DFT results

the bands' velocities (r2SCAN, with PBEsol's spin-orbit correction) gives mitrofanovite Pt3Te4 (spin-orbit: if heavy) a plasma frequency (r2SCAN, with any SOC correction) of 3.78 eV.
r2SCAN+rVV10 predicts that the (121) surface plane of (SF3)(BF4) (No. 81) has a surface formation energy of 0.10 J/m2.